Calculations on Al4AsPSb2 (space group C2) with SevenNet-0 (machine-learned potential) yield a mixing enthalpy with respect to I-42d Al2AsSb and I-42d Al2PSb of 3.038 meV atom⁻¹.